First-principles data

Stillinger-Weber (force field) predicts that trigonal CdZn2S3 (cadmium zinc sulfide) in P3m1, #156 (-1.2% isotropic strain within the (0001) plane) has an atomic volume of 21.1 A^3/atom.
LDA (VWN) gives ThSi2 in I41/amd a DOS within ~0.2 eV of E_F of 0.723 states/eV per atom.